Computed values

LAK on r2SCAN geometries gives a Zn atom (bonded to 4 O; 2.57 Å from the defect) at interstitial H (charge +1; as a hydroxyl; nearest metals Ga at 2.3 Å, Zn at 2.6 Å, Zn at 2.8 Å, Ga at 3.3 Å and In at 3.5 Å) in amorphous InGaZnO4 of low density (5.24 g/cm³) (remark: such values missed their lab check; a learned potential made the glass) a ⁶⁷Zn quadrupole coupling C_Q (eQV_zz/h) of 13.3 MHz.